We ran r2SCAN+rVV10 on a top Al atom (originally bonded to 5 F) carrying 2 NMe2 (the surface has 2 F fewer) on α-AlF3(01-12) at its fivefold site (1.92 nm² cell) (remark: a state may be metastable) and found that its net Bader charge on the Al atom is 2.59 e, its overall QTAIM (Bader) charge of the ligands is -1.52 e, its outward displacement of the Al atom is 2.23 angstrom, its length of the shortest bond between Al and a surface atom is 1.79 angstrom and its number of bonds still linking the Al atom to the surface is 2. We ran r2SCAN+rVV10 on a top Al atom (originally bonded to 2 O and 2 F) carrying 2 NH3 on F-covered amorphous Al2O3 (7.2 F atoms/nm²) (1.11 nm² supercell) (remark: a state may be metastable; one patch of a glass that a learned potential made; the surface is metastable, as it has a lower form) and found that its net Bader charge on the Al atom is 2.58 e, its overall QTAIM (Bader) charge of the ligands is 0.09 e, its outward displacement of the Al atom is 0.34 angstrom, its length of the shortest bond between Al and a surface atom is 1.79 angstrom and its number of bonds still linking the Al atom to the surface is 3.